PBEsol predicts that Zr2Cu3Ga (Fmmm) has a density of states within about 0.4 eV of the Fermi level of 0.562 states/eV per atom.
r2SCAN+rVV10 gives Zr2Pt2Se5Te3 (Pm) a density of states within about 0.4 eV of the Fermi level of 0.221 states/eV per atom.
BEEF-vdW gives La2BiTe (Cmme, No. 67) ((001) biaxial strain, ε∥ = +1.5%, ε⊥ = 0) a density of states within about 0.4 eV of the Fermi level of 0.799 states/eV per atom.
rev-vdW-DF2 gives Pt2PdMn3 (P3m1, No. 156) (FM) a density of states within about 0.4 eV of the Fermi level of 1.278 states/eV per atom, a spin polarisation near the Fermi level of 20.25 % and a largest spin moment on one atom of 3.423 μB.
r2SCAN predicts that Ag4Co3IrTe8 (R-3m, No. 166) (under biaxial strain of -1% in the (0001) plane) has a density of states within about 0.4 eV of the Fermi level of 0.312 states/eV per atom, an energy relative to the unstrained cell of 1.885 meV/atom and a mean in-plane stress, positive in tension of -1.140 GPa.
HSE06 predicts that W6Si3C2N (P2, No. 3) ((001) biaxial strain, ε∥ = +1%, ε⊥ = 0) has a density of states within about 0.4 eV of the Fermi level of 0.341 states/eV per atom, an energy relative to the unstrained cell of 5.063 meV/atom and a mean in-plane stress, positive in tension of 6.121 GPa.
HISS+SOC predicts that Sn6AlGa2N3 (C2/m, No. 12) has a density of states within about 0.4 eV of the Fermi level of 0.276 states/eV per atom.
PBEsol predicts that W4BC (P2/c) (-1.5% biaxial strain in the (100) plane) has a density of states within about 0.4 eV of the Fermi level of 0.434 states/eV per atom, an energy relative to the unstrained cell of 9.350 meV/atom and a mean in-plane stress, positive in tension of -7.727 GPa.